DFT results

| Compound | Case | Method | Remark | ¹⁷O NMR quadrupolar coupling parameter C_Q [MHz] |
|---|---|---|---|---|
| amorphous InGaZnO4 (cooled at 270 K/ps) | O atom (bonded to 1 In and 2 Ga; 2.91 Å from the defect) at interstitial H (charge +1; as a hydroxyl; nearest metals Ga at 2.5 Å, Zn at 2.5 Å, Ga at 2.7 Å, Ga at 3.4 Å and In at 3.4 Å) | LAK on r2SCAN geometries | such values missed their lab check; a learned potential made the glass | 5.47 |